Calculated properties

At the revTPSS level, orthorhombic BaSrMg4Cu4 (Cmmm, no. 65) shows a mean density of states in a window of roughly ±0.4 eV centred on EF of 0.563 states/eV per atom.